monoclinic zirconium(IV) oxide, F$_\text{O}$-H$_\text{i}$ complex, charge +1, spin 1/2, on the O site with 3 Zr at a mean 2.09 Å, about C1 symmetry, nucleus: Zr with 7 O at 2.07 to 2.31 Å, 3.31 Å from the atom with the most spin | PBEsol on HSE06 geometries (remark: not checked against measurements; this charge is never the stable one) | C$_Q$(⁹¹Zr) -20.5 MHz